Computed values

reaction HCOOH* → HCO* + OH* on Ru(0001) precovered with 2.9 tmm per nm², 1.02 nm² cell, tmm: trimethylenemethane by harmonic transition-state theory on RPBE//rev-vdW-DF2 (remark: any barrier to entering the layer is left out) → log10 of the reactive sticking coefficient at 300 °C, neglecting site blocking by the layer -15.9
elementary step H2O* → OH* + H* over Mo(110) in the presence of 1.7 adsorbed PhEt molecules per nm², 1.75 nm² cell, PhEt: ethylbenzene by harmonic transition-state theory on rev-vdW-DF2 (remark: this method missed its lab check on clean surfaces' barriers; the search may have missed a lower arrangement of the layer; any barrier to entering the layer is left out) → log10 of the reactive sticking coefficient at 300 °C, neglecting site blocking by the layer -0.9